First-principles data

formula & case & theory & remark & result \\
\hline
gaseous HOSiH2OSiH2OSiH2OH & - & ωB97X-D3(BJ) & - & electric dipole magnitude 2.41 D \\
gas-phase ion-pair formation e⁻ + PH(OMe) → PH⁻ + OCH3⁺ (rearranged) + e⁻ & - & B2GP-PLYP-D3(BJ)//ωB97X-D3(BJ) & not checked against measurements & thermochemical threshold E$_{th}$(0 K) 9.59 eV \\
(21$\bar{3}$0)-plane 180° domain wall of wz-ZnO & IDB* with kinks 2.5 u.c. apart, migration step = shift of the existing kinks, +5% biaxial strain ⊥ c & DFT-r2SCAN & not checked against measurements & domain wall energy 122.6 mJ/m²; domain-wall migration barrier per unit area 33.9 mJ/m²; polarization jump across the domain wall 125.0 μC/cm² \\
interstitial H near the interface of SiO2 on the polar faces of 4H-SiC (model 3) & 5.0 Å into the 4H-SiC from interface 1, the Si face, (0001), of 4H-SiC against SiO2, bonded to 1 C + 1 Si at charge +1, bonded to 4 Si at charge -1 & HISS & one site in one model; a metastable level in HSE06; the same calculation in HSE06 missed its lab check & (+1/0) charge transition level above the VBM of 4H-SiC 2.96 eV \\
isolated system of one neutral arsenic atom and one neutral barium atom & for the lowest state found, signed by the polarity of the barium end & scalar-relativistic r²SCAN & - & dipole moment μ at an interatomic distance of 0.7 Å 0.64 D; dipole moment μ at an interatomic distance of 0.8 Å 1.24 D; dipole moment μ at an interatomic distance of 0.9 Å 2.21 D; dipole moment μ at an interatomic distance of 1 Å 3.04 D; dipole moment μ at an interatomic distance of 1.1 Å 3.42 D; dipole moment μ at an interatomic distance of 1.2 Å 3.47 D \\
amorphous indium zinc oxide (In:Zn = 1:1 in atomic ratio) with interstitial oxygen & site forming a peroxide O–O dimer in charge state 0, first O bound to In (2.16 Å) and In (2.16 Å), second to Zn (2.01 Å) and In (2.23 Å) & HISS & a learned potential made the glass; not checked against measurements, and a related check on crystals missed; one site in one model & transition level ε(0/-2) measured down from the CBM 0.84 eV; transition level ε(0/-2) measured from the VBM 2.13 eV \\
antipolar Pbca phase of HfO$_{2}$ with Lu and Ta substituted on 12.5% and 12.5% of the cation sites, respectively & σ = 0, single SQS configuration, Hf$_{24}$Lu$_{4}$Ta$_{4}$O$_{64}$ & DFT-PBEsol & not checked against measurements & minimum pseudocubic lattice parameter 4.997 Å; intermediate axis length of the pseudocubic unit cell 5.056 Å; longest pseudocubic lattice constant 5.219 Å \\
ZrO$_{2}$ (polar orthorhombic Pca2₁) doped with Cr on 6.25% of the cation sublattice and charge-balanced by vacancies on 1.56% of O sites & 0 GPa, Zr$_{30}$Cr$_{2}$O$_{63}$ quasirandom supercell, single configuration, single domain, 1-axis on the long axis, 3-axis on the polarization vector as defined from cubic fluorite & DFT-r2SCAN & not checked against measurements & piezoelectric tensor component e$_{33}$ -1.53 C m⁻²; piezoelectric tensor component e$_{31}$ -1.52 C m⁻²; piezoelectric tensor component e$_{32}$ -1.58 C m⁻²; piezoelectric tensor component e$_{15}$ -0.23 C m⁻²; piezoelectric tensor component e$_{24}$ 0.64 C m⁻² \\
oxygen vacancy near the a-HfO$_{2}$/a-InGaZn$_{4}$O$_{7}$ interface & 6.6 Å into the amorphous InGaZn4O7 from interface 2, total charge +2, reaction: H in the O vacancy + H on a nearby anion → the vacancy + H2 & DFT-r2SCAN & one path at one site in one model; not checked against measurements & forward reaction barrier 1.65 eV; reverse activation energy 0.90 eV; total-energy change from initial to final state 0.74 eV \\
clean Si(001)-2×1 with −1.5% in-plane biaxial strain & reaction Sb (second layer) + Si (top layer) → Sb (top layer) + Si (second layer) (direct exchange between the top two layers; the two bonded atoms swap places directly, with no adatom or vacancy to help), surface cell area 2.29 nm² & HSE06-D3(BJ)//r²SCAN+rVV10 & not checked against measurements; its electronic state is in doubt & energy barrier 0.87 eV; reverse activation energy 2.07 eV \\
hydroxylated α-Al2O3(0001), with 15.3 bridging OH per nm² & ordered monolayer of the aminosilane C10H17NSi (O-H* + R-SiMe2(NMe2) → O-SiMe2R* + HNMe2, R = phenyl), 2.56 molecules per nm², 2 per cell & BEEF-vdW on rev-vdW-DF2 geometries & this kind of calculation missed its lab check; such changes were mostly too negative & work function shift ΔΦ on coating (vacuum-level step, excluding band bending) 0.25 eV \\
one Ni atom on freestanding single-layer h-BN with an isolated N monovacancy & transition-state structure for through-plane migration across the sheet & r²SCAN+rVV10 & - & z coordinate relative to the sheet's mid-plane -0.30 Å; electrons lost by Ni according to Bader charge analysis -0.49 e; Hirshfeld magnetic moment of Ni 0.20 μB; total spin magnetic moment 1 μB; shortest nickel–boron distance 1.77 Å; energy penalty for distorting the sheet 2.16 eV \\